Within LDA on r2SCAN+rVV10 geometries, a free-standing (101) film of 6 cation layers cut from tetragonal (P42/nmc) ZrO2 (indexed on a 3.6 × 3.6 × 5.2 Å cell, bare, doped with 1 Si for Zr per 45 Å² cell, dopants in the second cation layer) (remark: not checked against measurements) is found to have an energy of solution of silicon from α-cristobalite, releasing monoclinic ZrO2 of 0.636 eV per Si and a change in vacuum-level offset upon doping (face nearer the dopants minus far face) of 0.11 eV.
Within PBEsol ΔSCF on r2SCAN+rVV10 geometries, a surface O atom (bonded to Si, and to Si of the adsorbate; 0.4 Å below the adsorbate-free surface's top heavy atom; one of 2 alike) beside the adsorbed product of the step O-H* + O-SiPh(OMe)2* → (O)2SiPh(OMe)* + MeOH (earlier: SiPh(OMe)3 binds at O-H and loses OMe as MeOH) on a-SiO2 (4.1 OH/nm²) (coverage 0.69 per nm²) (remark: its lab check passed, but had no case like this; one small patch, and a learned potential made the glass; the surface is metastable, as it has a lower form; the product may have lower forms) is found to have a BE(O 1s) relative to E_vac of the surface prior to adsorption (single-line experimental calibration) of 538.11 eV and an EB(O 1s) − EB(substrate O 1s) of -0.05 eV.
the surface reaction SiI2* → SiI* + I* on the Si-terminated IrSi(011) surface (axes b < a < c) was studied in harmonic transition-state theory on rev-vdW-DF2 (remark: this method missed its lab check on barriers), where its log10 of the rate constant of the forward reaction in s⁻¹ at 200 °C equals 10.1, its log10 of the rate constant of the forward reaction in s⁻¹ at 300 °C equals 10.5, its log10 of the rate constant of the forward reaction in s⁻¹ at 400 °C equals 10.9 and its log10 of the reaction probability per incident gas molecule at 300 °C equals 0.0.
Within HSE06-D3//r2SCAN+rVV10, HF/GaN(0001) with NH2 and NH3 on the top-layer Ga atoms in a 3:1 ratio (coverage 0.95 per nm², intact) (remark: not checked against measurements; the slab has an unscreened polarization field; at best metastable, as a reacted form is lower in r2SCAN+rVV10) is found to have an adsorbate binding energy Eb (more negative = stronger binding) of -0.46 eV.
Within LAK on r2SCAN geometries, an In atom (neighbours O at 2.04, 2.17, 2.26, 2.28 and 2.29 Å; nearest metal In at 2.99 Å; 2.83 Å from the defect) at an O vacancy holding one H (charge 0; as H on metal; the missing O was bonded to 4 In; nearest metals In at 1.9 Å, In at 2.3 Å, Zn at 2.6 Å, In at 2.8 Å and In at 2.9 Å) in amorphous In-Ga-Zn oxide (In:Ga:Zn = 10:1:1) (remark: not checked against measurements; a learned potential made the glass; it may ionize in a larger cell; the isotropic part lacks core polarization; this form is never the stable one in HSE06) is found to have a ¹¹⁵In isotropic hyperfine coupling constant of 1354 MHz, a smallest-magnitude principal value of the ¹¹⁵In hyperfine tensor of 1302 MHz, an intermediate-magnitude principal value of the ¹¹⁵In hyperfine tensor of 1306 MHz and a ¹¹⁵In hyperfine interaction along the principal axis of strongest coupling of 1454 MHz.
Sc-doped wurtzite GaN with Sc on 50% of cation sites, filling adjacent (0001) planes one after another (stress-free, Ga24Sc24N48 cell) was studied in r2SCAN (remark: the same calculation in r2SCAN+rVV10 missed its lab check), where its ε∞,⊥ equals 5.99 and its ε∞,∥ equals 5.91.
Within r2SCAN+rVV10, a short-circuited Ir(001)/KNbO3(001)/Ir(001) capacitor with a tetragonal P4mm film (17 cation planes thick, ending in KO, fcc Ir strained to fit the film, abrupt single-domain model, planes counted from the interface that the polarization points away from) (remark: not checked against measurements) is found to have a layer-resolved out-of-plane cation–anion polar shift (cation layer 13) of 0.08 angstrom, a layer-resolved out-of-plane cation–anion polar shift (cation layer 14) of 0.14 angstrom, a layer-resolved out-of-plane cation–anion polar shift (cation layer 15) of 0.06 angstrom, a layer-resolved out-of-plane cation–anion polar shift (cation layer 16) of 0.17 angstrom and a layer-resolved out-of-plane cation–anion polar shift (cation layer 17) of -0.27 angstrom.
a metal–insulator–metal stack of a-Al2O3 between W(110) electrodes, with 6.2 more O atoms per nm² (interface 1) was studied in LAK (remark: one small model of the interface; the same calculation in HSE06 failed its lab check on electron barriers), where its hole barrier height from the Fermi level to the oxide VBM equals 3.38 eV.
Cp adsorbed on N-terminated ε-TaN(10-11) was studied in rev-vdW-DF2, where its closest C(ads)–Ta(surf) contact equals 2.29 angstrom and its maximum C-C bond length within the adsorbate equals 1.52 angstrom.
one hafnium atom replacing silicon 2.1 Å into CsCl-type RuSi from the (110) facet terminated by ruthenium and silicon was studied in rev-vdW-DF2, where its perpendicular height of hafnium measured from the outermost atoms of the clean surface equals -2.07 angstrom, its Hf off-centering distance equals 0.04 angstrom, its distance from the hafnium atom to its nearest ruthenium neighbor equals 2.57 angstrom, its distance from the hafnium atom to its nearest silicon neighbor equals 2.92 angstrom, its Bader net atomic charge Q(Hf) equals 1.46 e and its Δr_max (host atoms) equals 0.18 angstrom.
Within r2SCAN, an O atom (bonded to 2 In and 1 Zn; 3.05 Å from the defect) at interstitial H (charge +1; as a hydroxyl; nearest metals Zn at 2.3 Å, Zn at 2.4 Å, In at 2.6 Å, Zn at 2.7 Å and Ga at 2.9 Å) in InGaZnO4 in a low-density amorphous state at 4.75 g/cm³ (remark: not checked against measurements; a learned potential made the glass; without the cell's charged background, about 0.2 eV higher per unit of positive charge; with the core hole its sign may differ) is found to have an O 1s BE shift (initial state only) vs. mean O BE of the defect-free film of -0.15 eV and an initial-state contribution to the O 1s binding energy shift, referenced to the same atom with no defect present of 0.22 eV.
An O atom (neighbours Ga at 1.86 Å (which has 4 O), Ga at 1.91 Å (4 O), Zn at 2.05 Å (4 O), Zn at 2.05 Å (4 O); 3.43 Å from the defect) at an O vacancy (charge +2; the missing O was bonded to 1 Ga and 2 Zn; nearest metals Zn at 2.5 Å, Zn at 2.5 Å, Ga at 2.9 Å, Ga at 3.1 Å and Ga at 3.4 Å) in amorphous oxide of Ga and Zn in the atomic ratio 1:2 was studied in r2SCAN ΔSCF (remark: not checked against measurements; a learned potential made the glass; includes a lasting rearrangement of the glass; without the cell's charged background, about 0.2 eV higher per unit of positive charge), where its ΔBE(O 1s) relative to the O mean in the defect-free film equals 0.70 eV.
the reaction Co(iPr-dad)2(g) + 2 SiH3CH3(g) → CoSi2(s) + 8/3 CH3CCH(g) + 2 CH3CN(g) + 2 C2H4(g) + 2 HCN(g) + 26/3 H2(g) (iPr-dad: 1,4-diisopropyl-1,4-diazabutadiene) was studied in ωB97M(2) with measured sublimation enthalpies and rev-vdW-DF2's formation energy of the solid (remark: the same calculation in ωB97M-V missed its lab check), where its reaction enthalpy at 298 K equals 10.42 eV.
the P42/nmc tetragonal modification of Hf0.5Zr0.5O2 (clamped to the polar phase's (111) plane at -1% biaxial strain, in its own lowest orientation, one quasi-random Hf16Zr16O64 cell) was studied in r2SCAN (remark: not checked against measurements), where its pseudocubic lattice parameter, shortest axis equals 5.063 angstrom, its bpc (apc ≤ bpc ≤ cpc) equals 5.065 angstrom and its longest pseudocubic axis equals 5.218 angstrom.
Within LDA, tetragonal (P42/nmc) Hf0.5Zr0.5O2 with Sb on 12.5% of the cation sites and compensating vacancies on 3.12% of the O sites (stress-free, one quasi-random Hf14Zr14Sb4O62 cell) (remark: not checked against measurements; the tetragonal cell is distorted, and is tetragonal only on average) is found to have a direction-averaged optical permittivity of 5.61.
wurtzite-structure AlN containing 4.17 at.% magnesium and 4.17 at.% silicon relative to total cations (stress-free, one quasi-random Al44Mg2Si2N48 cell) was studied in r2SCAN+rVV10 (remark: not checked against measurements), where its lattice parameter a equals 3.106 angstrom and its unit-cell parameter c equals 4.977 angstrom.